Computed values

Calculations on H<sub>2</sub>* + O* → OH* + H* over Mo(110) at an O precoverage of 10.7 per nm² (1.12 nm² cell) with optB88-vdW//rev-vdW-DF2 (remark: the same calculation in rev-vdW-DF2 missed its lab check on clean surfaces' barriers; the layer has a lower arrangement that the search missed; the layer rearranges into a higher form than its reference, and a lower one may exist) yield a reaction barrier referenced to the separately adsorbed reactants of 1.37 eV.

With rev-vdW-DF2, we obtain for the step from cyclo[CCCH<sub>2</sub>CH<sub>2</sub>CCHCH<sub>2</sub>CH]* and O* (initial state) to cyclo[CCCH<sub>2</sub>CH<sub>2</sub>CCCH<sub>2</sub>CH]* and OH* (final state) on the Ru(0001) facet (remark: this method missed its lab check) a reaction barrier referenced to the separately adsorbed reactants of 1.36 eV.

Calculations on the hydrogen-transfer step N<sub>2</sub>H<sub>4</sub>* + Me-amd* → NH<sub>2</sub>NH* + HMe-amd* over Ir(111) (HMe-amd: N,N'-dimethylacetamidine, Me-amd: N,N'-dimethylacetamidinate) with optB88-vdW//rev-vdW-DF2 (remark: the same calculation in rev-vdW-DF2 missed its lab check; the barrier may be too low, as DFT didn't follow the whole path) yield a reaction barrier referenced to the separately adsorbed reactants of 0.66 eV.

With RPBE//rev-vdW-DF2, we obtain for the reaction Rh(EtCp)(chd)* + O* → Rh(chd)* + cyclo[C(CH2CH3)(O)CHCHCHCH]* on Rh(111) (chd: 1,3-cyclohexadiene) (remark: the path may rise further; a lower path, on which other bonds change too, may exist; only an estimate, as no saddle converged) a reaction barrier referenced to the separately adsorbed reactants of 0.96 eV.